First-principles data

compound; symmetry; theory; remark; result
SrMg2La; P4/mmm; MACE-MPA-0 (machine-learned potential); -; frequency of the lowest Γ-point optical mode (negative values denote imaginary frequencies) 66.47 cm⁻¹
Sc2ZrIn; P4/mmm; PBEsol; -; E_f -0.28 eV/atom
RbCdYBr6; P312; HSE06; -; theoretical energy gap 4.59 eV
La4Rh4PbSi3; I4mm; r²SCAN; without LO-TO splitting; highest phonon wavenumber at q = 0 (without LO–TO splitting) 315 cm⁻¹
MnGe4; Im-3m; PBEsol; -; "stiffness matrix element C11 109.4 GPa; stiffness matrix element C12 51.02 GPa; stiffness matrix element C44 41.67 GPa; Poisson's ratio (Voigt–Reuss–Hill average) 0.281; longitudinal sound speed in the polycrystalline material 4.394 km s⁻¹; polycrystalline shear wave velocity 2.425 km s⁻¹"
SrAgSCl; P4/nmm; HSE06; -; theoretical energy gap 2.20 eV
PtAl4Ga; P4/mmm; r²SCAN; -; V/N 17.6 A^3/atom
LaInF6; Fm-3m; PBEsol; without LO-TO splitting; highest phonon wavenumber at q = 0 (without LO–TO splitting) 580 cm⁻¹